crystal	symmetry	theory	E(VB) − E(VB−1) [eV]
C11H11IN2O2	P-1	r²SCAN+rVV10	0.26
Ca3Ti2O7	Cmc21, No. 36	r2SCAN	0.00
layered perovskite K2ZnF4	-	r2SCAN	0.20
AuHI	Fmmm, No. 69	r²SCAN+rVV10	0.71
Sr2InS4	P-1	r²SCAN+rVV10	0.00
Li3YS3	R-3, No. 148	r2SCAN	0.05
C6H7BrClN	P-1, No. 2	r²SCAN+rVV10	0.07
SrY2Si3O10	P-1, No. 2	r2SCAN	0.02